compound	case	method	remark	result
missing O atom near the interface of amorphous HfO$_2$ with amorphous Al$_2$O$_3$	d = 0.5 Å from interface 2 into a-HfO$_2$, first shell 1 Al / 3 Hf	TASK	one site in one model; a metastable level in HSE06; not converged with the cell's size; the same calculation in HSE06 missed its lab check	ε(-1/-2) − E$_{VBM}$, a-HfO$_2$ 3.35 eV
H interstitial near the amorphous HfO$_2$/amorphous SiO$_2$ interface	amorphous SiO$_2$ layer, 0.4 Å away from interface 2, bonded to 1 oxygen when the charge is +1 and to 1 silicon when it is -1	DFT (r2SCAN)	one site in one model; a metastable level in HSE06; the H stays a proton, with its electrons on the stack's own atoms; not converged with the cell's size; its depth differs with its charge; the same calculation in HSE06 missed its lab check	ε(0/-1) − E$_{VBM}$, a-HfO$_2$ 1.38 eV